r²SCAN run on Si dangling bond (backed by three O) with P in place of the Si near the interface of SiO2 on Si0.5Ge0.5(001) strained to Si, depth in a-SiO2 = 3.2 Å, relative to interface 2 (remark: one site in one model; shallow levels aren't counted) finished: stable charge across the gap of Si0.5Ge0.5 = 0.00 e